B2 CaO; PBE0; high-frequency dielectric constant: 3.83; frequency of the lowest-lying optic mode at the zone centre: 149 cm-1; maximum phonon frequency ω_max at Γ (with NAC): 547 cm-1 [measured: CaO (NaCl type, Fm-3m): electronic permittivity 3.28]
Gd2W2O9 [P21/c]; HSE06, on the structure from r2SCAN+U; high-frequency dielectric constant: 4.46
monoclinic Sr7W4O19 (strontium tungsten oxide) [C2/m]; r2SCANh; high-frequency dielectric constant: 4.06; frequency of the lowest-lying optic mode at the zone centre: -33 cm-1; maximum phonon frequency ω_max at Γ (with NAC): 906 cm-1
monoclinic SrCaLaBiO6 [Pc]; r2SCANh; high-frequency dielectric constant: 3.95; frequency of the lowest-lying optic mode at the zone centre: 71 cm-1; maximum phonon frequency ω_max at Γ (with NAC): 635 cm-1
orthorhombic CuMnVO4 (copper manganese vanadium oxide) [Cmcm]; HSE06, on the structure from r2SCAN+U; high-frequency dielectric constant: 5.05
chalcopyrite CdSnP2 [I-42d]; DFT-r2SCAN; high-frequency dielectric constant: 10.70; frequency of the lowest-lying optic mode at the zone centre: 60 cm-1; maximum phonon frequency ω_max at Γ (with NAC): 355 cm-1; largest principal static dielectric constant: 13.65 [measured: electronic permittivity 10 (chalcopyrite, 300 K, unpolarized, infrared)]
orthorhombic Ca3Pb2O7 (calcium lead oxide) [Cmc21]; r2SCANh; high-frequency dielectric constant: 4.42; frequency of the lowest-lying optic mode at the zone centre: 64 cm-1; maximum phonon frequency ω_max at Γ (with NAC): 627 cm-1
monoclinic Mg2HgSe3 (magnesium mercury selenide) [Cc]; HSEsol; high-frequency dielectric constant: 5.44; frequency of the lowest-lying optic mode at the zone centre: 31 cm-1; maximum phonon frequency ω_max at Γ (with NAC): 325 cm-1
clinopyroxene CaCoGe2O6; HSE06, on the structure from r2SCAN+U; high-frequency dielectric constant: 3.37
tetragonal RbNa2CrO4 (rubidium sodium chromium oxide) [I-42m]; HSE06, on the structure from r2SCAN+U; high-frequency dielectric constant: 2.76
monoclinic LiNb13O33 (lithium niobium oxide) [C2/m]; r2SCANh; high-frequency dielectric constant: 4.59; frequency of the lowest-lying optic mode at the zone centre: -247 cm-1; maximum phonon frequency ω_max at Γ (with NAC): 1033 cm-1
Li4P2O7 [P-1]; DFT-HSE06; high-frequency dielectric constant: 2.27; frequency of the lowest-lying optic mode at the zone centre: 99 cm-1; maximum phonon frequency ω_max at Γ (with NAC): 1271 cm-1
tetragonal CdInAlSe4 (cadmium indium aluminum selenide) [I-4]; r2SCANh; high-frequency dielectric constant: 5.70; frequency of the lowest-lying optic mode at the zone centre: 63 cm-1; maximum phonon frequency ω_max at Γ (with NAC): 387 cm-1
orthorhombic Y2HfO5 (yttrium hafnium oxide) [Pnma]; DFT-r2SCAN; high-frequency dielectric constant: 4.56; frequency of the lowest-lying optic mode at the zone centre: 78 cm-1; maximum phonon frequency ω_max at Γ (with NAC): 679 cm-1
MgGeO3 ilmenite; r2SCANh; high-frequency dielectric constant: 3.28; frequency of the lowest-lying optic mode at the zone centre: 209 cm-1; maximum phonon frequency ω_max at Γ (with NAC): 774 cm-1
rhombohedral K3SbSe4 [R3c]; HSEsol; high-frequency dielectric constant: 4.21; frequency of the lowest-lying optic mode at the zone centre: 17 cm-1; maximum phonon frequency ω_max at Γ (with NAC): 272 cm-1